[DFT-HSE06] monoclinic Ba7Sb4O (space group No. 12): computed widest DOS gap near the Fermi level E_F = 1.611 eV, computed gap between the highest occupied and lowest unoccupied levels = 1.611 eV
[HISS] tetragonal CsK2CoO2 (cesium potassium cobalt oxide) (space group No. 139): computed widest DOS gap near the Fermi level E_F = 2.979 eV, computed gap between the highest occupied and lowest unoccupied levels = 2.979 eV, largest atomic spin magnetic moment = 1.849 μB
[vdW-DF-cx] rhombohedral MgRh2BiO6 (magnesium rhodium bismuth oxide) (space group No. 146), Rh_Bi (q = 0), 40-atom supercell (remark: doubtful: the average over energy may be far from the value at the Fermi level itself, and can even change the other way): electronic density of states near the Fermi level (within about 0.4 eV) = 0.344 states/eV per atom
[BLYP] cubic intermetallic PtAg3 (space group No. 221): electronic density of states near the Fermi level (within about 0.4 eV) = 0.320 states/eV per atom
[DFT-PBEsol] LaRhPF (space group P4/nmm), (100) surface, 7.8 Å film: surface energy per unit area = 1.19 J/m^2
[DFT-PBEsol] orthorhombic intermetallic CaIrGa4 (space group No. 51), (001) surface, 6.9 Å slab: surface energy per unit area = 1.09 J/m^2
[r2SCAN+D3(BJ)] monoclinic Sr3Ca3Ga4P8 (strontium calcium gallium phosphide) (space group No. 5) (remark: doubtful: it includes the strain energy of another functional's geometry): excess enthalpy over a mechanical mixture of C2/c Sr3Ga2P4 and C2/c Ca3Ga2P4 = 8.63 meV atom⁻¹
[DFT-r2SCAN] Heusler AlCo2Ti (space group No. 225), Pt_Co, 1 out of 16: electronic density of states near the Fermi level (within about 0.4 eV) = 0.325 states/eV per atom, M_tot per cell = 9 μB, largest atomic spin magnetic moment = 1.042 μB
[DFT-PBEsol] SrAu3Sn2 (space group P-1), neutral Sn vacancy (7-fold site), 24-atom cell, from the pure elements: defect formation enthalpy ΔH_f = 1.29 eV
[WC] cubic intermetallic ScZrPtPd (space group No. 216), (110) surface, 7.0 Å slab: work function = 3.27 eV
[rev-vdW-DF2] tetragonal W5GeSi9 (space group No. 107), Nb_W (site 1 of 5), 20% Nb-doped: electronic density of states near the Fermi level (within about 0.4 eV) = 0.194 states/eV per atom
[DFT-r2SCAN] monoclinic intermetallic Sr2Zn2InGa5 (space group No. 5): B_0 = 55 GPa